Simulation summary

Q: What does a fit to the RPA's screening (on r2SCAN's bands) give for ordered In₀.₇₅Al₀.₂₅P (P-43m, #215)?
A: The screening wavenumber is 1.19 Å⁻¹.

Task: estimate the r²SCAN result for NaYZn(SO₄)₃ (R3c, #161).
Answer: net magnetization 0.00 Bohr magnetons per atom